{"formula": "BaCuS3Sc", "sg": "Cmcm", "xc": "DFT (r2SCAN)", "energy above the convex hull [meV atom⁻¹]": 0.0, "cohesive energy per atom [eV per atom]": 5.03, "D_calc [g/cm³]": 4.43}
{"formula": "Ag2BaI6Rb2", "sg": "C2/m", "xc": "r2SCAN+rVV10", "energy above the convex hull [meV atom⁻¹]": 97, "cohesive energy per atom [eV per atom]": 2.93, "D_calc [g/cm³]": 4.25, "formation energy per atom including spin-orbit coupling [eV per atom]": -1.192}